At the HSE06 level, polar orthorhombic (Pca21) HfO2 with Sc on 9.38% of the cation sites and V on 9.38% of the cation sites (stress-free, one quasi-random Hf26Sc3V3O64 cell, single domain, axis 1 the long one and 3 along the polarization as counted from fluorite) (remark: not checked against measurements; uncertain, as one strain is very soft) shows a piezoelectric strain constant d$_{31}$ of -4.7 pm/V, a piezoelectric strain constant d$_{32}$ of -0.7 pm/V, a piezoelectric strain constant d$_{15}$ of -13.3 pm/V and a piezoelectric strain constant d$_{24}$ of -1.2 pm/V.